[optB88-vdW//rev-vdW-DF2] reaction Si(CH3)3(N(C(CH3)(NCH3))(CH3))* → Si(CH3)2(N(C(CH3)(NCH3))(CH3))* + CH3* on Ir(111) (remark: the same calculation in rev-vdW-DF2 missed its lab check): activation barrier from the adsorbed reactant = 0.78 eV, energy of the transition state relative to the gas-phase reactant = -1.17 eV
[HISS] O interstitial defect in amorphous InGaZnO4, cooling rate = 3 K/ps, peroxide-type site, coordination in charge state 0: O_a (Ga 1.92 Å, In 2.22 Å), O_b (Ga 1.94 Å, In 2.14 Å) (remark: a learned potential made the glass; not checked against measurements, and a related check on crystals missed; one site in one model): transition level below conduction band (0/-2) = 1.03 eV, transition level above valence band (0/-2) = 2.46 eV